(101) surface of α-cristobalite SiO2 with Si-CH3 groups at a coverage of 4.9 nm⁻², C atom (in C2H6N; bonded to 3 H and N; 4.6 Å above the adsorbate-free surface's top heavy atom; one of 2 alike) of reacted Sn(NMe2)4 (split into C7H21N3Sn (with CH3 from the slab, with no bond to the surface) and C2H6N (on Si)), coverage 0.61 per nm² by HSE06 ΔSCF on r²SCAN+rVV10 geometries (remark: not checked against measurements; other products may be lower) => C 1s core-electron binding energy shift (ΔCEBE) relative to C attached to 3 H and one N in gaseous Sn(N(CH3)2)4 -0.02 eV